With r2SCAN+U, we obtain for Y4NiMn3O12 (space group P-1) a ∂Eg/∂p of -17.9 meV/GPa, a computed volume deformation potential of the band gap aV of 3.30 eV, a computed direct band gap deformation potential ∂Eg,dir/∂ln V of 2.47 eV, a relative change in magnetic moment per unit volumetric strain, (dM/M)/(dV/V) of 0.19 and an inverse volume compressibility of 184 GPa.
Calculations on Ni3GeS (space group Pmc21) with r2SCAN yield an imaginary part of the interband dielectric function at 3 eV of 10 and an imaginary part of the interband dielectric function at 5 eV of 6.5.
With r2SCAN, we obtain for SrYSi3 (space group Cmcm) a spectral width of the hyperbolic regime of 0.00 eV and an average imaginary part of the interband relative permittivity (800–2500 nm) of 34.
Calculations on K2Cu2MnBr6 (space group C2/m) with r2SCAN+U+rVV10 yield a net spin moment of 0.00 μ_B/atom.
With r2SCAN, we obtain for HfRuP (space group Pnma) an average partial charge on hafnium by Bader partitioning of 1.69 e, an average partial charge on ruthenium by Bader partitioning of -0.61 e and an average partial charge on phosphorus by Bader partitioning of -1.07 e.
With r2SCAN, we obtain for FePdAu (space group Cmcm) an imaginary part of the interband dielectric function at 3 eV of 15 and an imaginary part of the interband dielectric function at 5 eV of 5.6.
With r2SCAN+rVV10, we obtain for PtIrTe4 (space group P2/m) a bulk modulus K of 61 GPa.
With r2SCAN, we obtain for Fe2Ir (space group Cmcm) an average volume per atom of 13.0 Å³/atom.
With r2SCAN+rVV10, we obtain for CaNbRh (space group P4/nmm) a bulk modulus K of 74 GPa.
With r2SCAN+rVV10, we obtain for Na2ScPuSe4 (space group P2/m) a computed electronic band gap of 0.50 eV.
Calculations on CoNi (space group R-3m) with r2SCAN yield a relative change in magnetic moment per unit volumetric strain, (dM/M)/(dV/V) of 0.59 and an inverse volume compressibility of 221 GPa.
With r2SCAN, we obtain for Ba2Pd6GaSn (space group C2/m) a computed electronic band gap of 0.00 eV.
Calculations on C15H13KN2OS2 (space group P-1) with r2SCAN+rVV10 yield an abs(CQ) for O of 10.1 MHz and a highest zero-field quadrupole resonance frequency of the O nuclei of 2.94 MHz.
Calculations on Sr2Au4Ge3As (space group P-4m2) with r2SCAN yield an average volume per atom of 21.7 Å³/atom.
Calculations on RbAgO (space group I4/mmm) with r2SCAN yield a density of states effective mass for electrons of 0.88 m_e, an effective DOS Nc (T = 300 K) of 2.1e+19 cm⁻³, an energy difference between the first and second conduction bands of 0.69 eV, a mh* of 4.8 m_e, a valence-band density-of-states effective mass of 12 m_e and an effective density of states in the valence band at 300 K of 1e+21 cm⁻³.
Calculations on La6RuIr (space group R-3) with r2SCAN yield an average volume per atom of 35.3 Å³/atom.